DFT results

We ran r2SCAN on GaCaGe [P63/mmc, hexagonal] and found that its bulk elastic modulus is 55 GPa.
When europium perchlorate [P63/m, hexagonal] is calculated with r2SCAN, the bulk elastic modulus is 28 GPa.
We ran r2SCAN on Ga2PdRhLa [P4/nmm, tetragonal] and found that its bulk elastic modulus is 116 GPa.
When Fe7P4 [P-6m2, hexagonal] is calculated with r2SCAN, the bulk elastic modulus is 158 GPa.